Calculations on Al3B2As5 (Imm2) (+3% biaxial strain in the (100) plane, other dimensions held) with DFT (r2SCAN) yield an energy difference ΔE with respect to the unstrained lattice of 24.69 meV atom⁻¹ and an avg. in-plane stress (+ = tension) of 6.514 GPa.

With DFT (PBEsol), we obtain for Si7Ge9 (P3m1) (+2.4% uniaxial strain along [0001]) an energy difference ΔE with respect to the unstrained lattice of 6.638 meV atom⁻¹ and a tension-positive uniaxial stress of 4.083 GPa.

Calculations on NiAs-type AlAs (P63/mmc) (+2% uniaxial strain along [0001]) with DFT (PBEsol) (remark: doubtful) yield an energy difference ΔE with respect to the unstrained lattice of 2.123 meV atom⁻¹.

With PET-MAD-S 1.6 (machine-learned potential), we obtain for Na2LiRhH6 (P-3m1) (-0.8% biaxial strain in the (0001) plane) an energy difference ΔE with respect to the unstrained lattice of 0.281 meV atom⁻¹ and an avg. in-plane stress (+ = tension) of -0.528 GPa.

With hybrid DFT (HSE06), we obtain for Sn5GeSi4C2 (Cm) (-1% biaxial strain in the (001) plane) an energy difference ΔE with respect to the unstrained lattice of 2.735 meV atom⁻¹ and an avg. in-plane stress (+ = tension) of -2.058 GPa.

With PET-OMat-S (machine-learned potential), we obtain for 2H-Ge (+2.4% biaxial strain in the (0001) plane) an energy difference ΔE with respect to the unstrained lattice of 11.35 meV atom⁻¹ and an avg. in-plane stress (+ = tension) of 3.043 GPa.

Calculations on Zr3S2Se4 (P-3m1) (-2% biaxial strain in the (0001) plane) with rVV10+SOC yield an energy difference ΔE with respect to the unstrained lattice of 8.291 meV atom⁻¹ and an avg. in-plane stress (+ = tension) of -2.659 GPa.

Calculations on KCd2InSe4 (I-42m) (+1% biaxial strain in the (001) plane) with DFT (PBEsol) (remark: doubtful: it relaxed to a cell whose proportions differ from the given one's by over 8%) yield an energy difference ΔE with respect to the unstrained lattice of 0.221 meV atom⁻¹ and an avg. in-plane stress (+ = tension) of 0.113 GPa.

With DFT (PBEsol), we obtain for NaLuS2 (R-3m) (+3% biaxial strain in the (0001) plane, other dimensions held) an energy difference ΔE with respect to the unstrained lattice of 16.27 meV atom⁻¹ and an avg. in-plane stress (+ = tension) of 3.871 GPa.

With GFN1-xTB (tight binding), we obtain for InAl3PAs3 (Pmm2) (-3% uniaxial strain along [010], other dimensions held) an energy difference ΔE with respect to the unstrained lattice of 6.340 meV atom⁻¹ and a tension-positive uniaxial stress of -3.081 GPa.

Calculations on BaSrCa2Sb2O (I4mm) (-2.4% biaxial strain in the (001) plane) with SevenNet-0 (machine-learned potential) yield an energy difference ΔE with respect to the unstrained lattice of 7.082 meV atom⁻¹ and an avg. in-plane stress (+ = tension) of -1.631 GPa.

With SCAN+rVV10, we obtain for Sc3InN4 (Pmmm) (+2.4% biaxial strain in the (010) plane) an energy difference ΔE with respect to the unstrained lattice of 14.45 meV atom⁻¹ and an avg. in-plane stress (+ = tension) of 8.706 GPa.

With hybrid DFT (HSE06), we obtain for YScAu2Ge2 (P3m1) (+1.6% biaxial strain in the (0001) plane, other dimensions held) an energy difference ΔE with respect to the unstrained lattice of 8.987 meV atom⁻¹ and an avg. in-plane stress (+ = tension) of 4.388 GPa.

Calculations on Hg2Zn3S2Te3 (R3m) (-1% biaxial strain in the (10-10) plane) with Stillinger-Weber (force field) yield an energy difference ΔE with respect to the unstrained lattice of 1.659 meV atom⁻¹ and an avg. in-plane stress (+ = tension) of -1.012 GPa.

With PET-MAD-S 1.6+D3(BJ) (machine-learned potential), we obtain for GaAlPAs (R3m) (-3% uniaxial strain along [0001]) an energy difference ΔE with respect to the unstrained lattice of 8.502 meV atom⁻¹ and a tension-positive uniaxial stress of -4.303 GPa.

Calculations on CdI2-type SnSe2 (+4.5% uniaxial strain along [11-20], other dimensions held) with rVV10 yield an energy difference ΔE with respect to the unstrained lattice of 13.89 meV atom⁻¹ and a tension-positive uniaxial stress of 3.411 GPa.

With MACE-MPA-0 (machine-learned potential), we obtain for W2SO5 (P4mm) (+0.5% biaxial strain in the (110) plane) (remark: doubtful: it relaxed to a cell whose proportions differ from the given one's by over 8%) an energy difference ΔE with respect to the unstrained lattice of -1.402 meV atom⁻¹ and an avg. in-plane stress (+ = tension) of 0.680 GPa.

With DFT (LDA), we obtain for PoCl (C2/m) (+0.75% biaxial strain in the (001) plane) (remark: doubtful: it relaxed to a cell whose proportions differ from the given one's by over 8%) an energy difference ΔE with respect to the unstrained lattice of 0.764 meV atom⁻¹ and an avg. in-plane stress (+ = tension) of 0.547 GPa.

With rev-vdW-DF2, we obtain for trigonal Se (P3121) (+3% biaxial strain in the (0001) plane) an energy difference ΔE with respect to the unstrained lattice of 3.305 meV atom⁻¹ and an avg. in-plane stress (+ = tension) of 0.726 GPa.

Calculations on MgCdZn2O4 (I-4m2) (+2% biaxial strain in the (001) plane) with MACE-MPA-0 (machine-learned potential) yield an energy difference ΔE with respect to the unstrained lattice of 4.538 meV atom⁻¹ and an avg. in-plane stress (+ = tension) of 3.168 GPa.

Calculations on Cs2SeF2Cl4 (I4/mmm) (+2.25% uniaxial strain along [110], other dimensions held) with r2SCAN+SOC yield an energy difference ΔE with respect to the unstrained lattice of 0.755 meV atom⁻¹ and a tension-positive uniaxial stress of 0.362 GPa.

Calculations on GaN (+4.5% shear strain between [1-100] and [11-20]) with DFT (r2SCAN) yield an energy difference ΔE with respect to the unstrained lattice of 8.271 meV atom⁻¹ and a shear stress of 5.179 GPa.

With PET-OMAD-S (machine-learned potential), we obtain for ZnCd4S2Se3 (R3m) (+2% biaxial strain in the (0001) plane) an energy difference ΔE with respect to the unstrained lattice of 5.630 meV atom⁻¹ and an avg. in-plane stress (+ = tension) of 1.714 GPa.

Calculations on rock-salt SnTe (Fm-3m) (+2% biaxial strain in the (111) plane) with DFT (r2SCAN) yield an energy difference ΔE with respect to the unstrained lattice of 5.445 meV atom⁻¹ and an avg. in-plane stress (+ = tension) of 1.329 GPa.

Calculations on Sr4HfPbO8 (P2/m) (+6.75% shear strain between [001] and [010]) with r2SCAN+SOC yield an energy difference ΔE with respect to the unstrained lattice of 13.79 meV atom⁻¹ and a shear stress of 4.294 GPa.

Calculations on Ti4Pt4In2BiSb (I-4) (+1.5% uniaxial strain along [110]) with r2SCAN+D3(BJ)-ATM yield an energy difference ΔE with respect to the unstrained lattice of 2.127 meV atom⁻¹ and a tension-positive uniaxial stress of 2.296 GPa.

With DFT (PBEsol), we obtain for CaHgI2 (R-3m) (+4.5% biaxial strain in the (11-20) plane) an energy difference ΔE with respect to the unstrained lattice of 7.543 meV atom⁻¹ and an avg. in-plane stress (+ = tension) of 0.602 GPa.

With GFN1-xTB (tight binding), we obtain for SiGe3 (R3m) (-3% biaxial strain in the (0001) plane) an energy difference ΔE with respect to the unstrained lattice of 21.04 meV atom⁻¹ and an avg. in-plane stress (+ = tension) of -4.840 GPa.

With r2SCAN+D3(BJ)-ATM, we obtain for CsSrCO3F (P-6m2) (-0.75% biaxial strain in the (11-20) plane) an energy difference ΔE with respect to the unstrained lattice of 0.591 meV atom⁻¹ and an avg. in-plane stress (+ = tension) of -0.735 GPa.

Calculations on HfMoSi2C4 (P3m1) (+2% biaxial strain in the (0001) plane) with SevenNet-l3i5 (machine-learned potential) yield an energy difference ΔE with respect to the unstrained lattice of 11.87 meV atom⁻¹ and an avg. in-plane stress (+ = tension) of 7.268 GPa.

Calculations on GeSi3 (Pmma) (-1% uniaxial strain along [100]) with DFT (r2SCAN) yield an energy difference ΔE with respect to the unstrained lattice of 1.127 meV atom⁻¹ and a tension-positive uniaxial stress of -1.707 GPa.

Calculations on CoPt8 (I4/mmm) (-0.75% biaxial strain in the (001) plane) with SevenNet-0 (machine-learned potential) yield an energy difference ΔE with respect to the unstrained lattice of 0.635 meV atom⁻¹ and an avg. in-plane stress (+ = tension) of -0.887 GPa.